## AuAsF6 (Ia-3)
HSE06 hybrid DFT results
computed least direct gap: 2.54 eV
computed band gap with spin-orbit coupling: 2.04 eV
computed least direct gap with spin-orbit coupling: 2.04 eV

## TbYbS3 (Cmcm)
HSE06 hybrid DFT results
remark: 4f levels left out
computed least direct gap: 1.69 eV

## K2ZnSi4O10 (P2_12_12_1, orthorhombic)
HSE06 hybrid DFT results
computed least direct gap: 6.22 eV
computed band gap with spin-orbit coupling: 6.20 eV

## Na2SiH6 (Fm-3m, cubic)
HSE06 hybrid DFT results
computed least direct gap: 3.02 eV
computed band gap with spin-orbit coupling: 2.53 eV

## Cs2AmO2F4 (C2/m, monoclinic)
HSE06 hybrid DFT results
computed least direct gap: 3.74 eV

## Tl3AcNp2Te6 (C2/m, monoclinic)
HSE06 hybrid DFT results
computed least direct gap: 1.94 eV

## C42H30N2O2 (P-1)
HSE06 hybrid DFT results
computed least direct gap: 2.78 eV
computed band gap with spin-orbit coupling: 2.65 eV

## CuIrS2 (P2_1/m, monoclinic)
r2SCAN meta-GGA results
computed least direct gap: 1.33 eV
computed band gap with spin-orbit coupling: 1.14 eV

## KLa2TaO6 (C2/m, monoclinic)
HSE06 hybrid DFT results
computed least direct gap: 5.33 eV
computed band gap with spin-orbit coupling: 5.33 eV
computed least direct gap with spin-orbit coupling: 5.33 eV

## CsNa3P4O12·4H2O (Imm2, orthorhombic)
HSE06 hybrid DFT results
computed least direct gap: 7.19 eV
computed band gap with spin-orbit coupling: 7.04 eV

## C21H15NS (P-1)
HSE06 hybrid DFT results
computed least direct gap: 2.94 eV
computed band gap with spin-orbit coupling: 2.89 eV

## Li2BeSiS4 (I-4, tetragonal)
HSE06 hybrid DFT results
computed least direct gap: 4.24 eV
computed band gap with spin-orbit coupling: 4.24 eV

## CsSrCrCl6 (P312)
r2SCAN+U+rVV10 results
computed least direct gap: 3.10 eV

## CaZnOSe (Cmc21)
HSE06 hybrid DFT results
computed least direct gap: 3.21 eV
computed band gap with spin-orbit coupling: 3.18 eV

## Cu3PtO6 (R3)
HSE06 hybrid DFT results
computed least direct gap: 0.79 eV

## NaNpTe2O8 (P-1, triclinic)
HSE06 hybrid DFT results
computed least direct gap: 2.25 eV
computed band gap with spin-orbit coupling: 2.04 eV
computed least direct gap with spin-orbit coupling: 2.07 eV

## FrLi2I3 (P-4m2, tetragonal)
HSE06 hybrid DFT results
computed least direct gap: 4.89 eV
computed band gap with spin-orbit coupling: 4.55 eV
computed least direct gap with spin-orbit coupling: 4.55 eV

## Sr5Al2F16 (Ccce, orthorhombic)
HSE06 hybrid DFT results
computed least direct gap: 9.29 eV
computed band gap with spin-orbit coupling: 9.29 eV

## Tl2AgGaF6 (Fm-3m, cubic)
HSE06 hybrid DFT results
computed least direct gap: 4.57 eV
computed band gap with spin-orbit coupling: 4.35 eV
computed least direct gap with spin-orbit coupling: 4.35 eV

## CuCd2Cl6 (C2/m, monoclinic)
HSE06 hybrid DFT results
computed least direct gap: 2.39 eV

## Sr2CdZrS5 (Cmc2_1, orthorhombic)
HSE06 hybrid DFT results
computed least direct gap: 2.02 eV
computed band gap with spin-orbit coupling: 1.96 eV

## Cs3Ba2USe6 (C2/m, monoclinic)
HSE06 hybrid DFT results
computed least direct gap: 2.28 eV

## Ta2Se9 (C2/c, monoclinic)
r2SCAN+rVV10 results
computed least direct gap: 0.65 eV
computed band gap with spin-orbit coupling: 0.59 eV

## GdSbTe3 (R3m, rhombohedral)
HSE06 hybrid DFT results
computed least direct gap: 1.10 eV
computed band gap with spin-orbit coupling: 0.61 eV